Calculated properties

transition-state theory on ωB97M-V//r2SCAN+rVV10 predicts that the reaction O-Zr(NMe2)3* → O-Zr(NMe2)(NMeCH2)* + HNMe2 (hydrogen transfer between ligands; following O-H* + Zr(NMe2)4 → O-Zr(NMe2)3* + HNMe2; the grafted Zr is bonded to one O and one OH of the surface) on hydroxylated (101) surface of α-cristobalite SiO2, 4.9 OH nm⁻², all single silanols (lateral cell area of 1.63 nm²) (remark: not checked against measurements; a lower path may exist) has a log10 of the rate coefficient for crossing the barrier, in s⁻¹, at 100 °C of -6.3, a log10 of the rate coefficient for crossing the barrier, in s⁻¹, at 200 °C of -2.4, a log10 of the rate coefficient for crossing the barrier, in s⁻¹, at 300 °C of 0.2 and a log10 of the rate coefficient for crossing the barrier, in s⁻¹, at 400 °C of 2.0.
transition-state theory on HSE06-D3(BJ)//r2SCAN+rVV10 with a ωB97M-V cluster correction predicts that the reaction GeH3* + H* → GeH2* + H2(g) (elimination from an adsorbed fragment; the group's H leaves with the other site's H) at two bonded surface atoms (Ge-GeH3 and Ge-H) on otherwise H-passivated Si(110) surface (lateral cell area of 1.25 nm²) (remark: not checked against measurements; may be too high, as the path was followed without spin) has a log10 of the rate coefficient for crossing the barrier, in s⁻¹, at 400 °C of -3.7, a log10 of the rate coefficient for crossing the barrier, in s⁻¹, at 600 °C of 0.2, a log10 of the rate coefficient for crossing the barrier, in s⁻¹, at 800 °C of 2.6 and a log10 of the rate coefficient for crossing the barrier, in s⁻¹, at 1000 °C of 4.3.
transition-state theory on HSE06-D3(BJ)//r2SCAN+rVV10 gives the etch step (*Si)2SiF2 + HF(g) + NH3(g) → (*Si)SiF3 + *SiH + NH3(g) (HF breaking the Si-Si back bond, with NH3 as the proton's relay; once the site has reacted with 1 HF) on silicon (100)-(2×1) with a single hydrogen on each dimer atom (A = 1.18 nm² per surface cell) (remark: r2SCAN+rVV10 missed its lab check on barriers) a lg(k/s⁻¹) at 25 °C, reactant already adsorbed of 1.9, a lg(k/s⁻¹) at 250 °C, reactant already adsorbed of 6.1 and a lg(k/s⁻¹) at 600 °C, reactant already adsorbed of 8.4.